cinnabar (HgS), +3% shear strain between [1-100] and [11-20]; SCAN0; theoretical minimum direct band gap: 3.423 eV; vs lab value: unstrained HgS (hexagonal, P3121): band gap = 2.0 eV (300 K)
Ba₂O₆SnTi (P4/mmm), +5.4% shear strain between [001] and [110]; WC; theoretical minimum direct band gap: 2.801 eV